{"formula": "tetragonal Hf3Te2 (hafnium telluride)", "sg": "I4/mmm", "case": "Se substitutional on Te, 1/10 substitution", "xc": "LDA", "density of states within about 0.4 eV of the Fermi level [states/eV per atom]": 0.621}
{"formula": "orthorhombic Mg3S2Se", "sg": "Immm", "case": "(010) slab, 10.6 Å thin film", "xc": "GGA-PBEsol", "surface energy [J/m2]": 0.4}